crystal & space group & system & method & remark & result \\
\hline
cubic strontium titanium trioxide & #221 & carbon on the titanium site (C$_{\mathrm{Ti}}$) & DD-RSH-CAM & the carriers may be the host's own; a charge may not be stable & transition level above valence band (+4/0) 1.55 eV; transition level below conduction band (+4/0) 2.72 eV \\
substitutional Ni on the Pt site in freestanding 1T-PtS$_2$ monolayer & - & - & r²SCAN+rVV10 & such values missed their lab check & transition level above valence band (+1/0) -0.33 eV; transition level below conduction band (+1/0) 2.39 eV; transition level relative to the vacuum level (+1/0) -7.00 eV; transition level above valence band (0/-1) 1.77 eV; transition level below conduction band (0/-1) 0.30 eV; transition level relative to the vacuum level (0/-1) -4.91 eV \\
sapphire (aluminum(III) oxide) & - & hafnium on the aluminum site (Hf$_{\mathrm{Al}}$), ground-state structure at each charge state q & hybrid DFT (HSE06) & not checked against measurements & transition level above valence band (+1/0) 6.79 eV; pressure coefficient of the transition level's height above the valence band (+1/0) 6 meV/GPa; pressure coefficient of the transition level's depth below the conduction band (+1/0) 45 meV/GPa \\
h-BN (monolayer, freestanding) with O_B and an adjacent H adatom & - & - & r²SCAN+rVV10 with spin–orbit coupling & the same atoms are lower as another defect; such values missed their lab check & transition level above valence band (+1/0) -0.52 eV; transition level relative to the vacuum level (+1/0) -6.56 eV; transition level above valence band (0/-1) 3.47 eV; transition level relative to the vacuum level (0/-1) -2.57 eV \\